Computed values

Calculations on Sb substituting for Ti in BaSrHfTiO6 (I-4) (1 in 4) with MACE-MPA-0 (machine-learned potential) yield a ΔE_sub of 5.2 eV. With DFT (PBE), we obtain for the point defect Si_Al in GaAlAs2 (Pmn21) (site fraction 1/8) a ΔE_sub of 1.7 eV. With DFT (PBE), we obtain for the point defect Au_Rh in RhPt2 (P-3m1) (biaxial ε_∥ = +1.5% in (0001) ({111} in cubic indices), 1/9 substitution) a ΔE_sub of 0.4 eV. With DFT (PBEsol), we obtain for Bi substituting for Sn in SnSi5Ge6 (P3m1) (1 in 4) a ΔE_sub of 0.9 eV.